First-principles data

When PtNi3GeSi3 [Pm] (+2% biaxial strain in the (001) plane) is calculated with GGA-PBEsol, the longest Ni–neighbour distance in the first coordination sphere is 2.835 angstrom and the (001) out-of-plane strain is -2.000 %.